Calculations on the gas-phase oxidative addition Ru(Me-amd)2(CO) + SiH2Cl2 → Ru(Me-amd)2(SiH2Cl)Cl(CO) (Me-amd: N,N'-dimethylacetamidinate) with PW6B95-D3(BJ)//ωB97X-D3(BJ) (remark: the same calculation in ωB97M-V missed its lab check on transition metals' reaction enthalpies; a species has a lower, rearranged form; the bond is only partly broken in the product) yield a reaction enthalpy at 298 K of -44.5 kJ/mol. With TASK on r2SCAN geometries, we obtain for cubic BN (F-43m) with Zn on 1.56% of the B sites (1.3×10²¹ cm⁻³) (periodic array of neutral dopants, at the undoped r2SCAN lattice, no spin-orbit coupling) (remark: not checked against measurements; its carriers are neither clearly free nor bound; the valence band edge is ill-defined) a shift on doping of the lowest level into which the valence band edge splits (minority spin) of -0.277 eV, a spectral weight of the lowest level into which the valence band edge splits (minority spin) of 54 %, a shift on doping of the second-lowest level into which the valence band edge splits (minority spin) of 0.434 eV and a spectral weight of the second-lowest level into which the valence band edge splits (minority spin) of 43 %. With HSE06, we obtain for a missing O atom complexed with a missing O atom (v_O–v_O) in α-aluminum(III) oxide (net spin moment: 0 μB for charge +2, 1 μB for charge +1) (remark: such energies were too low in their lab check) a vertical emission energy if radiative (electron capture at charge +2) of 3.22 eV, a vertical photoionization energy (electron release from charge +1) of 5.48 eV, a vertical emission energy if radiative (hole capture at charge +1) of 2.63 eV and a vertical photoionization energy (hole release from charge +2) of 4.89 eV. With r2SCAN+rVV10, we obtain for a surface In atom (bonded to 3 P, and to N of the adsorbate; 0.3 Å below the adsorbate-free surface's top heavy atom) beside intact adsorbed SiMe3(NMe2) on bare InP(110) (coverage 0.68 per nm²) a shortest bond length In-P of 2.53 Å, a longest bond length In-P of 2.60 Å and a bond length In-N (to the adsorbate) of 2.39 Å.